Calculated properties

Formula & Symmetry & Theory & Compression modulus [GPa] \\
\hline
Sm3NiGaS7 & P63 & DFT-r2SCAN & 65 \\
HfCo2Si2 & I4/mmm & DFT-r2SCAN & 207 \\
BaErAgSe3 & Cmcm & r2SCAN+rVV10 & 52 \\
Y2NiSi2 & C2/m & DFT-r2SCAN & 103 \\